Simulation summary

Ba3O7Re2 [Cmcm, No. 63] / HSE06 / volume 14.5 Å³ per atom
Ca3IrO5 [P4/mmm] / r2SCAN / largest atomic moment 1.01 μB / magnetisation 0.00 T / size of the spin polarisation at Fermi level 0.00 % / lead of parallel spins over the best other order -55 meV per magnetic atom
CoNi2Te2 [R-3m, No. 166] / r2SCAN / bulk modulus 78 GPa
ScTiIr2 [Fm-3m] / r2SCAN / volume 15.8 Å³ per atom
B3CoNbW2 [Cmcm, No. 63] / r2SCAN / volume 10.5 Å³ per atom
Co2PtW [I-4m2, No. 119] / r2SCAN / shear modulus 119 GPa / Young's modulus 308 GPa
MnO3Ru [R-3, No. 148] / r2SCAN+U / density 6.23 g/cm³ / energy above competing phases 55 meV/atom / states at Fermi level 0.44 per eV per atom
BiMo3 [Pm-3n, No. 223] / r2SCAN+rVV10 / volume 17.1 Å³ per atom
Li2O6RuTa [Pc, No. 7] / r2SCAN / bulk modulus 143 GPa
Au2HfPtSr [P3m1, No. 156] / r2SCAN / net magnetic moment 0.00 μB per atom
Br2SSr2 [R-3m, No. 166] / r2SCAN+rVV10 / net magnetic moment 0.00 μB per atom
NO2Ta2 [P1, No. 1], NM calculation / r2SCAN / density 11.66 g/cm³ / cohesive energy 7.50 eV/atom / states at Fermi level 0.008 per eV per atom
BaRh2Si2 [C2/c, No. 15] / r2SCAN / formation energy -0.89 eV per atom
N2NiZr [P3m1, No. 156] / r2SCAN / formation energy -0.88 eV per atom
Ga3AlN4 [P3m1] / HSE06 / volume 11.1 Å³ per atom
O6Os2Ru [Pnnm, No. 58], (210) surface / r2SCAN / surface energy 1.68 J/m²